Computed values

crystal	system	method	remark	result
methylated a-SiO₂ (SiOCH model) with 2.8 Si-CH₃ and 1.4 OH per nm²	reaction O-H* + Ru(EtCp)2 → O-Ru(EtCp)* + EtCpH (Ru(EtCp)2 = bis(ethylcyclopentadienyl)ruthenium) at a full inhibitor layer of butanoic acid (bound by nPrCOOH + OH* → C4H7O2* + H2O; 0.7 per nm²), lateral cell area 1.45 nm², under 10 Pa of gas	transition-state theory on rev-vdW-DF2//r2SCAN+rVV10	not checked against measurements; one patch of a glass that a learned potential made; the slab may have a lower form; with estimated vibrations	Arrhenius activation energy of the reaction from the adsorbed state at 250 °C 2.27 eV; log10 of the rate constant from the adsorbed state in s⁻¹ at 250 °C -8.6; log kb (base 10, backward reaction, s⁻¹) at 250 °C 7.8; Ea,des of the gaseous product at 250 °C (Arrhenius) 1.36 eV; log10 k_des (k_des in s⁻¹) for the gaseous product at 250 °C 6.1; log10 of the reactive sticking probability at 250 °C -23.7
a-Si₃N₄ surface bearing 4.3 NH₂ groups and 4.3 NH groups per nm²	reaction CH3O3S* + H2O → MeSO3H + OH* at a full inhibitor layer of methanesulfonic acid (bound by MeSO3H + NH2* → CH3SO3* + NH3; 3.4 per nm²), lateral cell area 1.16 nm², under 10 Pa of gas	transition-state theory on rev-vdW-DF2//r2SCAN+rVV10	r2SCAN+rVV10 missed its lab check on layers' densities and losses; its edge-sharing tetrahedra may be unusually reactive; one patch of a glass that a learned potential made; the slab has a lower form	Arrhenius activation energy of the reaction from the adsorbed state at 250 °C 1.65 eV; log10 of the rate constant from the adsorbed state in s⁻¹ at 250 °C -4.2; log kb (base 10, backward reaction, s⁻¹) at 250 °C -3.1; Ea,des of the gaseous product at 250 °C (Arrhenius) 1.04 eV; log10 k_des (k_des in s⁻¹) for the gaseous product at 250 °C 8.1; log10 of the reactive sticking probability at 250 °C -15.5
bare (0001) face of ruthenium	reaction HfCl4 → HfCl4* (between the inhibitors) at a full inhibitor layer of butanal (bound by butanal → C4H7O* + ½ H2; 3.8 per nm²), lateral cell area 1.57 nm², under 10 Pa of gas	transition-state theory on r2SCAN+rVV10	not checked against measurements; from a constrained structure, not a true saddle; the inhibitors move aside, over an unknown barrier; the top may be a constrained point on the way into the layer; with estimated vibrations	Arrhenius activation energy of the reaction from the adsorbed state at 250 °C 0.22 eV; log₁₀ of the Arrhenius prefactor for the surface reaction starting from the adsorbed state, in s⁻¹, at 250 °C 12.1; log10 of the rate constant from the adsorbed state in s⁻¹ at 250 °C 9.9; log kb (base 10, backward reaction, s⁻¹) at 250 °C -10.1; log10 of the reactive sticking probability at 250 °C -3.0